Calculated properties

DFT-r2SCAN predicts that AgAuAl [Cmcm, No. 63] has a formation energy per atom of -0.22 eV/atom.
DFT-r2SCAN predicts that Y3MgCuAu2In2 [Amm2] has a reflectivity for light of wavelength 450 nm of 51 %, a reflectivity for light of wavelength 550 nm of 54 %, a reflectivity for light of wavelength 633 nm of 59 % and a reflectivity for light of wavelength 650 nm of 60 %.
r2SCAN+rVV10 gives Cs2CoTiS4 [Fddd] a magnitude of C_Q(Co) of 65.4 MHz, a highest zero-field quadrupole resonance frequency of the Co nuclei of 14.0 MHz, a V_zz at the Ti nucleus of -2.44 ×10²¹ V/m², a quadrupole asymmetry parameter for titanium of 0.35, a magnitude of C_Q(Ti) of 14.6 MHz and a highest zero-field quadrupole resonance frequency of the Ti nuclei of 3.09 MHz.
DFT-r2SCAN gives Ag2GeP2 [I-42d] a V_zz at the P nucleus of -4.94 ×10²¹ V/m² and a quadrupole asymmetry parameter for phosphorus of 0.86.
DFT-r2SCAN gives Ag4ZnAl7 [P-3m1] a bulk resistivity times mean free path along the axis where the product is largest of 21.2 ×10⁻¹⁶ Ω m².
DFT-r2SCAN predicts that CsCuHfS3 [Cmcm, No. 63] has a density of states effective mass for electrons of 2.4 mₑ, a conduction band effective density of states N_c at 300 K of 9.5e+19 cm⁻³, an energy separation to the next conduction band of 0.00 eV, a hole effective mass m_p* of 0.72 mₑ, a hole DOS effective mass of 1.5 mₑ and an effective valence band density of states (300 K) of 4.4e+19 cm⁻³.
r2SCAN+U predicts that NiRuTeO6 [P-31c] has a V_zz at the Ni nucleus of -0.48 ×10²¹ V/m², a quadrupole asymmetry parameter for nickel of 0.00, a magnitude of C_Q(Ni) of 1.89 MHz, a highest zero-field quadrupole resonance frequency of the Ni nuclei of 0.943 MHz, a V_zz at the Ru nucleus of 3.24 ×10²¹ V/m² and a quadrupole asymmetry parameter for ruthenium of 0.00.
DFT-r2SCAN gives HfTaN [C2/m, No. 12] a bare plasma frequency ω_pl of 3.52 eV, an rms Fermi velocity ⟨v_F²⟩^(1/2) of 6.05 ×10⁵ m/s, a product of resistivity and mean free path of 26.2 ×10⁻¹⁶ Ω m², a smallest intraband plasma frequency of 2.91 eV, a largest intraband plasma frequency of 4.19 eV and a resistivity–mean free path product along the best axis of 20.0 ×10⁻¹⁶ Ω m².
DFT-r2SCAN predicts that Ca2Ir2ZnAl3 [Cm] has a V_zz at the Zn nucleus of 6.96 ×10²¹ V/m², a quadrupole asymmetry parameter for zinc of 0.22, a magnitude of C_Q(Zn) of 20.5 MHz and a highest zero-field quadrupole resonance frequency of the Zn nuclei of 6.10 MHz.
DFT-r2SCAN predicts that Nb3GaC [Cmcm, No. 63] has a Nb–C nearest-neighbor distance of 2.17 Å and a Nb–Ga nearest-neighbor distance of 2.65 Å.
r2SCAN+U+rVV10 gives C9H10CoO9 [P-1] an energy above hull (E_hull) of 111 meV/atom and a theoretical density of 2.01 g/cm3.
DFT-r2SCAN gives CaAuZn4 [Cmcm, No. 63] a shortest Zn–Zn distance of 2.52 Å, an Au–Zn nearest-neighbor distance of 2.61 Å and a Ca–Zn nearest-neighbor distance of 3.00 Å.